DFT-PBEsol predicts that high quartz (SiO2) ((0001) in-plane biaxial strain of +2.4%, no out-of-plane cell relaxation) has a conduction-band effective mass of 0.51 m₀. When SiO2 (amorphous) is measured, the electron mass is 0.5 m_e (film, tunnelling effective mass, thermally grown thin oxide, Fowler-Nordheim tunnelling).
DFT-r2SCAN predicts that ordered HfSn0.5Si0.5O4 (I-4m2) (-4.5% (110) biaxial strain) has a conduction-band effective mass of 0.60 m₀.
PBE+D3(BJ) gives Na6S5O (P31m) (+3.6% (0001) biaxial strain) a conduction-band effective mass of 0.35 m₀.
r2SCAN+rVV10 predicts that ordered GeS0.125Se0.875 (Pm) has a conduction-band effective mass of 0.24 m₀.
PBE+D3(BJ) predicts that ordered MoS0.5SeTe0.5 (Cm) (remark: doubtful) has a conduction-band effective mass of 0.67 m₀.
DFT-r2SCAN predicts that Ti3VO8 (Cm) (remark: doubtful) has a conduction-band effective mass of 5.17 m₀.
DFT-PBE predicts that Ag4AlVO6 (F222) (remark: doubtful: the gap is so narrow that the bands may be inverted) has a conduction-band effective mass of 1.00 m₀.
DFT-PBEsol predicts that BN (P63/mmc) (+1.2% biaxial strain in the (0001) plane) has a conduction-band effective mass of 0.55 m₀.
LDA+U gives Pb3HfTi2O9 (P4mm) a conduction-band effective mass of 0.82 m₀.
rev-vdW-DF2 predicts that ordered W0.5Mo0.5S1.5Se0.5 (P3m1) (+1% (0001) biaxial strain) has a conduction-band effective mass of 0.60 m₀.
DFT-PBEsol gives ordered Rb0.5K0.5H2N (Pm) (uniaxial [100] strain of +1.5%, laterally clamped) a conduction-band effective mass of 0.41 m₀.
DFT-PBEsol predicts that Zn3SeTe2 (Imm2) has a conduction-band effective mass of 0.08 m₀.
r2SCAN+rVV10 gives LaAlO3 (Imma) a conduction-band effective mass of 0.63 m₀.
DFT (LDA) predicts that a sheet of SnCdSe2 has a conduction-band effective mass of 0.29 m₀.
SCAN predicts that ordered Cd0.2Mg0.8O (I-4m2) has a conduction-band effective mass of 0.40 m₀.
DFT-PBE predicts that Hf3Sn3N8 (R-3m) (remark: doubtful: the gap is so narrow that the bands may be inverted) has a conduction-band effective mass of 0.14 m₀.
MS2 gives Lu2YSc3O9 (P3m1) (+1.5% (0001) biaxial strain) a conduction-band effective mass of 1.45 m₀.
DFT (LDA) gives HgZn5S6 (Pm) a conduction-band effective mass of 0.14 m₀.
DFT-PBEsol predicts that Li7NbO6 (R3) ((0001) in-plane biaxial strain of +2%, no out-of-plane cell relaxation) (remark: doubtful) has a conduction-band effective mass of 2.54 m₀.
SCAN predicts that cubic K2SiF6 has a conduction-band effective mass of 0.56 m₀.
LAK predicts that CaH12O6Br2 (P321) (-0.5% uniaxial deformation along [0001]) has a conduction-band effective mass of 0.41 m₀.
PBE+D3 gives ilmenite NaBiO3 (R-3) a conduction-band effective mass of 0.35 m₀.
WC predicts that alpha-AlF3 (under 4 GPa pressure) has a conduction-band effective mass of 0.56 m₀.
DFT-PBEsol gives LaY3O6 (Cm) (+1.6% uniaxial strain along [001]) (remark: doubtful) a conduction-band effective mass of 1.42 m₀.